DFT results

When Rb2SrCdCl6 [Fm-3m] is calculated with PBEsol+D3(BJ), the hole mass (harmonic mean over directions) is 0.876 m_e, the shear modulus (Hill average) is 6.70 GPa, the Young's modulus (Hill average) is 18.74 GPa, the elastic constant C11 is 65.08 GPa and the elastic constant C12 is 14.03 GPa.
We ran PET-MAD-S 1.6 (machine-learned potential) on Cs2Na2CdP2 [R-3m] and found that its elastic constant C11 is 26.99 GPa, its elastic constant C12 is 8.56 GPa, its elastic constant C13 is 12.06 GPa, its elastic constant C33 is 23.52 GPa and its elastic constant C44 is 1.02 GPa.
We ran DFT-LDA on LiCuGa2Se2S2 [C2] (-1.2% (010) biaxial strain) and found that its calculated band gap is 1.23 eV.
When RbKNa2SeS [Imm2] is calculated with HSE, the volume is 28.7 Å³ per atom.
We ran r²SCAN on Sc2InAlN4 [R-3m] (-1.5% (0001) biaxial strain) and found that its calculated band gap is 1.76 eV.
When SbGaTe3 [P2_1/m] is calculated with rVV10, the shear modulus (Hill average) is 12.32 GPa, the Young's modulus (Hill average) is 32.61 GPa and the Poisson's ratio (Hill average) is 0.323.
When Mg6S2Te3Se [Cm] is calculated with r²SCAN, the bulk modulus is 44 GPa.
When PdNi2Ga [P4/mmm] is calculated with PBEsol+SOC, the density of states within about 0.4 eV of the Fermi level is 0.988 states/eV per atom, the largest spin moment on one atom is 0.359 μB and the largest orbital moment on one atom, in size is 0.027 μB.
We ran GGA-PBEsol on ScAg5 [P4/mmm] and found that its energy of formation is -0.11 eV per atom.
We ran HSE on Ba2SrS3 [Immm] and found that its calculated band gap is 3.19 eV.
We ran HSE on Tl2PdHgCl6 [C2/m] (+1.5% shear strain between [001] and [010]) and found that its calculated band gap is 2.83 eV.
When CsInSe2 [C2/c] is calculated with GGA-PBEsol, the energy of formation is -0.90 eV per atom.
We ran BEEF-vdW on rhombohedral LaFeO3 [R-3c] and found that its net moment is 0.69 μB per atom. Measurements on LaFeO3 (orthorhombic perovskite, Pnma) find a saturation moment per atom of 0.0088 μB (single crystal, in a saturating field, weak ferromagnetic moment of canted antiferromagnet, bulk).
When MgHfIrAl [F-43m] is calculated with vdW-DF3-opt1 (remark: without LO-TO splitting), the top optical phonon is 333 cm⁻¹.
When FeSi-type PdAl is calculated with MS-PBEl, the calculated band gap is 0.00 eV.
We ran DFT-LDA on TaMoSe2Te2 [P3m1] (+1.6% biaxial strain in the (0001) plane, other dimensions held) and found that its density of states within about 0.2 eV of the Fermi level is 0.513 states/eV per atom.
When TlPd5As [P4/mmm] (fixed CdPd5As cell) is calculated with PET-OMat-S (machine-learned potential) (remark: without LO-TO splitting), the top optical phonon is 232 cm⁻¹.
When SrZn2P2 [P-3m1] is calculated with r²SCAN, the volume is 20.5 Å³ per atom.
We ran HSE on Ta2Mn3Be [R-3m] and found that its energy of formation is 0.70 eV per atom.
When RhAl2 [Cmcm] is calculated with HSE, the calculated band gap is 0.00 eV.
We ran GGA-PBEsol on MgMnCr4Se8 [F-43m] and found that its energy of formation is -0.55 eV per atom.
We ran HSE on BaSrNCl [R3m] and found that its calculated band gap is 2.55 eV.
We ran r²SCAN on HfTi2NbN4 [Pmm2] and found that its energy of formation is -1.68 eV per atom.
When Mg2SSe [I-42d] is calculated with GGA-PBEsol, the static permittivity is 7.0.